Simulation summary

[rev-vdW-DF2] PdHfAs (10-10) surface (P-62m), thickness t = 5.7 Å: density of states N(E) averaged over approximately E_F ± 0.2 eV = 0.799 states/eV per atom
[DFT-HSE06] Rh2Ti2La (I4/mmm): density of states N(E) averaged over approximately E_F ± 0.2 eV = 0.740 states/eV per atom
[SOGGA] Cu7Ag2 (110) surface (I4/mmm), thickness t = 7.7 Å: density of states N(E) averaged over approximately E_F ± 0.2 eV = 0.320 states/eV per atom
[DFT-r2SCAN] AlRu3Sc2 (010) surface (Cmmm), thickness t = 13.1 Å: density of states N(E) averaged over approximately E_F ± 0.2 eV = 0.853 states/eV per atom
[DFT-PBEsol] Cu4Pd5 (110) surface (I4/mmm), thickness t = 22.7 Å: density of states N(E) averaged over approximately E_F ± 0.2 eV = 0.829 states/eV per atom
[DFT (LDA)] CrMo (110) surface (Pm-3m), thickness t = 6.3 Å: density of states N(E) averaged over approximately E_F ± 0.2 eV = 1.248 states/eV per atom
[N12] Pt2Ni (I4/mmm), (100) surface, 4.1 Å film: density of states N(E) averaged over approximately E_F ± 0.2 eV = 1.778 states/eV per atom, spin polarization near the Fermi level = -53.53 %, maximum atom-resolved spin moment = 0.926 Bohr magnetons
[DFT-r2SCAN] layered perovskite RuSr2O4 (100) surface, thickness t = 9.6 Å: density of states N(E) averaged over approximately E_F ± 0.2 eV = 0.637 states/eV per atom
[DFT-r2SCAN] WPt2, (010) film, about 8 Å thick: density of states N(E) averaged over approximately E_F ± 0.2 eV = 0.852 states/eV per atom
[DFT (LDA)] AuPd3Sb8 (0001) surface (R-3), thickness t = 3.8 Å: density of states N(E) averaged over approximately E_F ± 0.2 eV = 0.413 states/eV per atom
[HISS] TaCrC2 (P4/mmm): density of states N(E) averaged over approximately E_F ± 0.2 eV = 0.107 states/eV per atom, spin polarization near the Fermi level = 4.12 %, maximum atom-resolved spin moment = 2.573 Bohr magnetons
[r2SCAN+SOC] Y2C (P-3m1), (11-20) surface, 7.1 Å film: density of states N(E) averaged over approximately E_F ± 0.2 eV = 0.492 states/eV per atom
[HSE03] Ru3NbTaTi (110) surface (P4mm), thickness t = 6.5 Å (remark: doubtful): density of states N(E) averaged over approximately E_F ± 0.2 eV = 0.600 states/eV per atom
[r2SCAN-L] TaNbC2 (P4/nmm): density of states N(E) averaged over approximately E_F ± 0.2 eV = 0.339 states/eV per atom
[vdW-DF3-opt2] InZnY2, (110)-oriented film, ~8 Å thick (remark: doubtful): density of states N(E) averaged over approximately E_F ± 0.2 eV = 0.883 states/eV per atom
[SG4] Mo3VNb (110) surface (Cmcm), thickness t = 8.5 Å: density of states N(E) averaged over approximately E_F ± 0.2 eV = 0.802 states/eV per atom
[DFT-r2SCAN] Ti2MoGe2Si4, (001) film, about 13 Å thick (on the ordered crystal's own axes), with Ni for the outermost Si: density of states N(E) averaged over approximately E_F ± 0.2 eV = 0.827 states/eV per atom
[r2SCAN+D3(BJ)+SOC] Ga4Ir2Sc (0001) surface (R-3m), thickness t = 6.9 Å: density of states N(E) averaged over approximately E_F ± 0.2 eV = 0.580 states/eV per atom
[DFT-PBEsol] Ni3LaSi2 (10-10) surface (P63/mmc), thickness t = 3.4 Å: density of states N(E) averaged over approximately E_F ± 0.2 eV = 1.030 states/eV per atom
[rVV10] Pt2Se3Te (P2/m), sheet, 2 layers: density of states N(E) averaged over approximately E_F ± 0.2 eV = 0.276 states/eV per atom
[DFT-r2SCAN] BiAuPd4Mg2 (11-20) surface (R-3m), thickness t = 9.1 Å: density of states N(E) averaged over approximately E_F ± 0.2 eV = 0.381 states/eV per atom
[r2SCAN+D3(BJ)-ATM+SOC] Al5ZrSc2 (100) surface (I4/mmm), thickness t = 6.1 Å: density of states N(E) averaged over approximately E_F ± 0.2 eV = 0.621 states/eV per atom
[HSE12s] FeCo3Ga2 (P4/mmm), (110) surface, 4.0 Å film (remark: doubtful: the cells may be in different spin or electronic states, so their differences needn't come from the stated change): density of states N(E) averaged over approximately E_F ± 0.2 eV = 0.257 states/eV per atom, spin polarization near the Fermi level = 28.42 %
[vdW-DF-C09] ordered Ta0.6Nb0.4W (110) surface (P2/m), thickness t = 9.5 Å (remark: doubtful): density of states N(E) averaged over approximately E_F ± 0.2 eV = 0.843 states/eV per atom